Computed values

ordered Sc0.6Al0.4N (space group C2/m), +1.5% equibiaxial strain in (100) / r²SCAN / mh* (harmonic average over directions) 0.434 m₀ / E_strained − E_unstrained 6.615 meV atom⁻¹ / mean in-plane normal stress in the tension-positive convention 7.019 GPa
Au1 Na1 O8 Re2 (space group I-4) / GGA-PBEsol (remark: doubtful) / mh* (harmonic average over directions) 3.041 m₀
Pb6MgSe7 (space group R-3m) / r²SCAN / mh* (harmonic average over directions) 0.135 m₀
Ag3NbS4 (space group P-43m) / GGA-PBEsol / mh* (harmonic average over directions) 0.708 m₀ / Voigt–Reuss–Hill shear modulus 14.63 GPa / Hill-averaged Young's modulus 37.72 GPa / elastic tensor component C11 66.46 GPa / elastic tensor component C12 11.55 GPa
lithium bismuthate (LiBiO3) (space group R3c) / GGA-PBE / mh* (harmonic average over directions) 2.007 m₀
W4S7Se (space group P3m1), -1% uniaxial strain along [11-20] / GFN1-xTB (tight binding) (remark: doubtful: it relaxed to a cell whose proportions differ from the given one's by over 8%) / mh* (harmonic average over directions) 0.777 m₀ / E_strained − E_unstrained 1.080 meV atom⁻¹ / uniaxial tensile stress (negative in compression) -2.034 GPa
ordered PbZr0.5Ti0.5O3 (space group P4/mmm) / GGA-PBEsol / mh* (harmonic average over directions) 0.431 m₀ / Voigt–Reuss–Hill shear modulus 89.32 GPa / Hill-averaged Young's modulus 229.7 GPa / elastic tensor component C11 297.8 GPa / elastic tensor component C12 136.9 GPa; vs experiment: PbZr0.5Ti0.5O3 (alloy): shear modulus = 30 GPa (ceramic, sample possibly porous)
ordered In0.5Al0.5N (space group P3m1) / DFT-LDA / mh* (harmonic average over directions) 0.436 m₀ / Voigt–Reuss–Hill shear modulus 79.49 GPa / Hill-averaged Young's modulus 205.9 GPa / elastic tensor component C11 271.7 GPa / elastic tensor component C12 111.3 GPa